| compound | space group | method | result |
|---|---|---|---|
| ScAgSe2 | No. 164 | r2SCAN+rVV10 | net magnetic moment 0.0 μB/atom |
| PtMg2Sb | No. 216 | r2SCAN | density 7.91 g/cm³; energy above competing phases 475 meV/atom; cohesive energy 3.15 eV/atom; states at Fermi level 0.72 per eV per atom |
| Cu2KS2 | No. 139 | rev-vdW-DF2 | volume 19 Å³/atom |
| Li4MgP2 | Pmm2 | r2SCAN, averaged at 300 K | mean hole mass 0.61 mₑ |
| Ga5CoSc | No. 123 | PBEsol | phonon-limited resistivity at 300 K along the best direction 11.76 μΩ cm; ratio of the highest to the lowest resistivity by direction 1.83; phonon-limited resistivity at 77 K by Ziman's formula 1.98 μΩ cm; rise of the phonon-limited resistivity with temperature at 300 K 0.37 % per K; Drude lifetime of the electrons at 300 K 15.5 fs; plasma energy in PBEsol 4.77 eV |
| Cd2AuCa | No. 63 | anisotropic Eliashberg theory in PBEsol | superconducting temperature by anisotropic Eliashberg theory 0.0 K |
| PtGeS | No. 31 | r2SCAN, of the electrons alone, at long wavelengths | refractive index 3.986; birefringence 0.237 |
| SrSnP2Se6 | P21 | r2SCAN+rVV10 | largest coupling of a shear thickness vibration 3.8 %; largest transverse coefficient e31,f of a clamped film 0.55 C/m²; largest harvesting figure e31,f²/ε 1.5 GPa |
| NbOBr2 (niobium oxide dibromide) | No. 8 | r2SCAN+rVV10 | formation energy -1.8 eV/atom |
| PbAgBa4P | No. 123 | PBEsol with the coupling to phonons | Sommerfeld coefficient γ 13.40 mJ/(mol K²) |
| tetragonal lanthanum dicarbide | No. 139 | PBEsol, quasi-harmonic to first order | mean linear thermal expansion at 300 K by PBEsol 9.3 10⁻⁶/K; mean linear thermal expansion from 300 to 1000 K by PBEsol 10.2 10⁻⁶/K; mean Grüneisen parameter at 300 K by PBEsol 1.35 |
| CuTlTe2 | No. 129 | r2SCAN+rVV10 | net magnetic moment 0.0 μB/atom |
| TlAuCl4 | C2/c | r2SCAN+rVV10 | formation energy -0.8 eV/atom |
| YLuO2Te | No. 164 | r2SCAN | density 7.63 g/cm³; energy above competing phases 92 meV/atom; cohesive energy 6.40 eV/atom |
| CuSrTeF | No. 129 | HSE06 | theoretical least direct gap 2.52 eV |
| K4TeO5 | No. 79 | r2SCAN | volume 18 Å³/atom |